DFT results

triclinic Eu2MgNpO6 (europium magnesium neptunium oxide) (P-1, #2)
functional: HSE
calculated smallest direct gap: 0.20 eV

Ba2SrMg3 (P4/mmm)
functional: r²SCAN
perceptual lightness L*: 79
a*: -3
CIELAB b*: -1
colour coordinate C* (CIELAB): 3